Simulation summary

compound  space group  system  functional  remark  result
In7N3P3As  Cm  In-site Pb (site 3 of 7), 1 in 14  HSE03  -  average DOS within approximately ±0.4 eV of the Fermi level 0.118 states/eV per atom
RuI3  P63/mcm  Mn substituting for Ru, 1 in 6  rVV10  -  average DOS within approximately ±0.4 eV of the Fermi level 0.837 states/eV per atom; spin polarization near the Fermi level 18.46 %; M_tot per cell 1.395 μ_B; max. atomic spin moment m_s 3.722 μ_B
Au4Cu3  I4/mmm  neutral Au-on-Cu antisite (13-fold site), 35-atom cell  LDA  -  average DOS within approximately ±0.4 eV of the Fermi level 0.254 states/eV per atom
Nb3CrC4  Pm-3m  -  BEEF-vdW  -  average DOS within approximately ±0.4 eV of the Fermi level 0.401 states/eV per atom; spin polarization near the Fermi level 4.58 %; max. atomic spin moment m_s 2.100 μ_B
TaNbMo4P6  P-6m2  P-site Sb (next to 3 Mo and 3 Ta), 1 in 18  PBEsol  -  average DOS within approximately ±0.4 eV of the Fermi level 0.443 states/eV per atom
SrRh2B2  Fddd  Sr-site Ta, 1 in 8  r²SCAN+SOC  -  average DOS within approximately ±0.4 eV of the Fermi level 0.333 states/eV per atom
SrAuAg2  R3m  Ag-site Pd (10-fold site), 1 in 16  r²SCAN-L  -  average DOS within approximately ±0.4 eV of the Fermi level 0.329 states/eV per atom
Ta3Mo5  Im-3m  neutral Mo monovacancy (next to 8 Mo), 32-atom cell  PBEsol  -  average DOS within approximately ±0.4 eV of the Fermi level 0.695 states/eV per atom
Nb8Al  Fmmm  -  SG4  -  average DOS within approximately ±0.4 eV of the Fermi level 1.075 states/eV per atom
VZn3Ga3  R-3m  -  HSE06  -  average DOS within approximately ±0.4 eV of the Fermi level 0.235 states/eV per atom; arithmetic mean of the Voigt and Reuss shear moduli 60.10 GPa; VRH Young's modulus 150.1 GPa; elastic tensor component C11 216.5 GPa; elastic tensor component C12 63.39 GPa; elastic tensor component C13 43.45 GPa
Zr5Te6  P-3m1  Te-site I (site 1 of 3), 1 in 18  HSEsol  -  average DOS within approximately ±0.4 eV of the Fermi level 0.418 states/eV per atom
PdAg8  I4/mmm  neutral native Ag interstitial, 27-atom cell  HSE06  doubtful  average DOS within approximately ±0.4 eV of the Fermi level 0.182 states/eV per atom